Calculated properties

r²SCAN+rVV10 gives the reaction H(g) → H(surface) on initially bare CoSi2(111), ending in a Si-Co-Si trilayer, after adsorbing 0.9 H per nm² (1.10 nm² cell) (remark: not checked against measurements) a mean reaction energy (from zero up to this coverage) of -2.95 eV.
HSE06 predicts that Ir_Ge in zinc-blende GeSi has a highest stable charge of 1 e and a lowest stable charge of -1 e.